Calculated properties

1. gaseous LaCl3(thf), name: trichloro(tetrahydrofuran)lanthanum: binary-encounter-Bethe (BEB) theory on G0W0 levels//ωB97X-D3(BJ) (remark: not checked against measurements) electron-impact ionization rate coefficient (Maxwellian electrons, kT = 2 eV) 6.5e-16 m³/s, electron-impact ionization rate coefficient (Maxwellian electrons, kT = 3 eV) 5.8e-15 m³/s, electron-impact ionization rate coefficient (Maxwellian electrons, kT = 5 eV) 3.8e-14 m³/s, electron-impact ionization rate coefficient (Maxwellian electrons, kT = 10 eV) 2e-13 m³/s
2. gaseous La(OH)(OEt)2, name: diethoxo(hydroxo)lanthanum: binary-encounter-Bethe (BEB) theory on G0W0 levels//ωB97X-D3(BJ) (remark: not checked against measurements) electron-impact ionization rate coefficient (Maxwellian electrons, kT = 2 eV) 7.1e-16 m³/s, electron-impact ionization rate coefficient (Maxwellian electrons, kT = 3 eV) 5.4e-15 m³/s, electron-impact ionization rate coefficient (Maxwellian electrons, kT = 5 eV) 3.3e-14 m³/s, electron-impact ionization rate coefficient (Maxwellian electrons, kT = 10 eV) 1.7e-13 m³/s
3. gaseous GaCpCl2, name: dichloro(cyclopentadienyl)gallium: binary-encounter-Bethe (BEB) theory on G0W0 levels//ωB97X-D3(BJ) (remark: not checked against measurements) electron-impact ionization rate coefficient (Maxwellian electrons, kT = 2 eV) 5.7e-16 m³/s, electron-impact ionization rate coefficient (Maxwellian electrons, kT = 3 eV) 4.6e-15 m³/s, electron-impact ionization rate coefficient (Maxwellian electrons, kT = 5 eV) 3e-14 m³/s, electron-impact ionization rate coefficient (Maxwellian electrons, kT = 10 eV) 1.5e-13 m³/s
4. gaseous Ru(PF3)2, name: bis(trifluorophosphine)ruthenium: binary-encounter-Bethe (BEB) theory on G0W0 levels//ωB97X-D3(BJ) (remark: not checked against measurements; a ground state's spin is unsure) electron-impact ionization rate coefficient (Maxwellian electrons, kT = 2 eV) 6.5e-16 m³/s, electron-impact ionization rate coefficient (Maxwellian electrons, kT = 3 eV) 4.1e-15 m³/s, electron-impact ionization rate coefficient (Maxwellian electrons, kT = 5 eV) 2.3e-14 m³/s, electron-impact ionization rate coefficient (Maxwellian electrons, kT = 10 eV) 1.1e-13 m³/s
5. gaseous La(NMe2)2(OH), name: bis(dimethylamido)(hydroxo)lanthanum: binary-encounter-Bethe (BEB) theory on G0W0 levels//ωB97X-D3(BJ) (remark: not checked against measurements) electron-impact ionization rate coefficient (Maxwellian electrons, kT = 2 eV) 1.5e-15 m³/s, electron-impact ionization rate coefficient (Maxwellian electrons, kT = 3 eV) 8.6e-15 m³/s, electron-impact ionization rate coefficient (Maxwellian electrons, kT = 5 eV) 4.5e-14 m³/s, electron-impact ionization rate coefficient (Maxwellian electrons, kT = 10 eV) 2e-13 m³/s
6. gaseous TiCl(NMe2)2, name: chlorobis(dimethylamido)titanium: binary-encounter-Bethe (BEB) theory on G0W0 levels//ωB97X-D3(BJ) (remark: not checked against measurements) electron-impact ionization rate coefficient (Maxwellian electrons, kT = 2 eV) 9.3e-16 m³/s, electron-impact ionization rate coefficient (Maxwellian electrons, kT = 3 eV) 6.3e-15 m³/s, electron-impact ionization rate coefficient (Maxwellian electrons, kT = 5 eV) 3.7e-14 m³/s, electron-impact ionization rate coefficient (Maxwellian electrons, kT = 10 eV) 1.8e-13 m³/s
7. gaseous IrF2Cl2, name: dichlorodifluoroiridium: binary-encounter-Bethe (BEB) theory on Hartree-Fock orbitals with an ωB97M-V threshold (remark: not checked against measurements; its ionization threshold is unsure) electron-impact ionization rate coefficient (Maxwellian electrons, kT = 2 eV) 9.9e-17 m³/s
8. gaseous Mo(C2Me2)(CO)5, name: (2-butyne)pentacarbonylmolybdenum: binary-encounter-Bethe (BEB) theory on Hartree-Fock orbitals with an ωB97M-V threshold (remark: not checked against measurements) electron-impact ionization rate coefficient (Maxwellian electrons, kT = 2 eV) 1.2e-15 m³/s, electron-impact ionization rate coefficient (Maxwellian electrons, kT = 3 eV) 6.8e-15 m³/s, electron-impact ionization rate coefficient (Maxwellian electrons, kT = 5 eV) 3.5e-14 m³/s, electron-impact ionization rate coefficient (Maxwellian electrons, kT = 10 eV) 1.7e-13 m³/s
9. gaseous GeFCl2, name: dichlorofluorogermyl radical: binary-encounter-Bethe (BEB) theory on G0W0 levels//ωB97X-D3(BJ) (remark: not checked against measurements) electron-impact ionization rate coefficient (Maxwellian electrons, kT = 2 eV) 1.5e-16 m³/s, electron-impact ionization rate coefficient (Maxwellian electrons, kT = 3 eV) 1.6e-15 m³/s, electron-impact ionization rate coefficient (Maxwellian electrons, kT = 5 eV) 1.2e-14 m³/s, electron-impact ionization rate coefficient (Maxwellian electrons, kT = 10 eV) 6.9e-14 m³/s
10. gaseous FeOCl, name: chlorooxoiron: binary-encounter-Bethe (BEB) theory on G0W0 levels//ωB97X-D3(BJ) (remark: not checked against measurements; a ground state's spin is unsure) electron-impact ionization rate coefficient (Maxwellian electrons, kT = 2 eV) 1.3e-16 m³/s, electron-impact ionization rate coefficient (Maxwellian electrons, kT = 3 eV) 1.3e-15 m³/s, electron-impact ionization rate coefficient (Maxwellian electrons, kT = 5 eV) 9.5e-15 m³/s, electron-impact ionization rate coefficient (Maxwellian electrons, kT = 10 eV) 5.2e-14 m³/s
11. gaseous EtCOMe, name: 2-butanone: binary-encounter-Bethe (BEB) theory on G0W0 levels//ωB97X-D3(BJ) (remark: not checked against measurements) electron-impact ionization rate coefficient (Maxwellian electrons, kT = 2 eV) 1.7e-16 m³/s, electron-impact ionization rate coefficient (Maxwellian electrons, kT = 3 eV) 1.6e-15 m³/s, electron-impact ionization rate coefficient (Maxwellian electrons, kT = 5 eV) 1.3e-14 m³/s, electron-impact ionization rate coefficient (Maxwellian electrons, kT = 10 eV) 7.5e-14 m³/s
12. gaseous WBr5, name: tungsten pentabromide: binary-encounter-Bethe (BEB) theory on G0W0 levels//ωB97X-D3(BJ) (remark: not checked against measurements) electron-impact ionization rate coefficient (Maxwellian electrons, kT = 2 eV) 1e-15 m³/s, electron-impact ionization rate coefficient (Maxwellian electrons, kT = 3 eV) 8e-15 m³/s, electron-impact ionization rate coefficient (Maxwellian electrons, kT = 5 eV) 4.8e-14 m³/s, electron-impact ionization rate coefficient (Maxwellian electrons, kT = 10 eV) 2.2e-13 m³/s